1. cubic SiGe(110)/tetragonal AlInP2(112) [zincblende (110)], fit 2: r2SCAN+rVV10 (remark: not checked against measurements) ΔEv (SiGe relative to AlInP2) 0.87 eV, ΔEc (SiGe relative to AlInP2) -0.25 eV
2. orthorhombic BaTiO3(100)/orthorhombic Bi2O2S(011): r2SCAN+rVV10 with HSE06 band edges ΔEv (BaTiO3 relative to Bi2O2S) -1.02 eV